First-principles data

r2SCAN+rVV10 gives a vacuum-separated ZrO₂ (1̄01) slab containing 8 cation layers and constructed from the monoclinic structure (space group P21/c) (with 1 HCl taken up on each face per 35 Å² cell) (remark: not checked against measurements) an average bond length d_avg of Cl at the surface (cation coordination number 1) of 2.41 Å, a ⟨q_Bader⟩ for surface Cl coordinated by 1 cation of -0.67 e, an average bond length d_avg of surface O coordinated to 3 metal atoms of 2.11 Å, an average Bader charge of 3-fold coordinated surface O of -1.31 e, an average metal–OH bond length of surface μ_2-OH of 2.20 Å and a mean Bader charge qB of surface OH species shared by 2 metal centres of -0.68 e. r2SCAN+rVV10 predicts that a slab model of the tetragonal Hf₀.₅Zr₀.₅O₂ (001) surface (P42/nmc, free-standing, 6 cation layers) (indexed on a 3.6 × 3.6 × 5.2 Å cell, Hf and Zr in alternate planes, with 1 HCl taken up on each face per 26 Å² cell) (remark: not checked against measurements; the film left that phase as it relaxed, and what it became depends on the search) has an average bond length d_avg of Cl at the surface (cation coordination number 1) of 2.45 Å, a ⟨q_Bader⟩ for surface Cl coordinated by 1 cation of -0.68 e, an average bond length d_avg of surface O coordinated to 2 metal atoms of 1.97 Å, an average Bader charge of 2-fold coordinated surface O of -1.25 e, an average bond length d_avg of surface O coordinated to 3 metal atoms of 2.05 Å and an average Bader charge of 3-fold coordinated surface O of -1.29 e.